We ran a mean-field microkinetic model on r2SCAN+rVV10//rev-vdW-DF2 (worse than guessing on published processes) on the thermal ALD recipe for Rh on Rh(111) (Rh(Me-amd)(CO)2 pulse, purge, N2H4 pulse, purge) (doses: 10 Pa for 2 s then 100 Pa for 10 s, with 5 s purges, Me-amd: N,N'-dimethylacetamidinate) (remark: this model missed its lab check; the model has no sink for the precursor's carbon, so any that stays limits growth; the slab's lower magnetic state isn't used; unlimited, CVD-like growth from an endless supply of gas, with solid C favoured) and found that its net Rh growth per cycle (400 °C) is 12 atoms/nm².